At the r2SCAN meta-GGA level, the (100) face of monoclinic V₃Mo₈ (space group C2/m, no. 12) (9.4 Å film) shows an electron work function of 4.32 eV.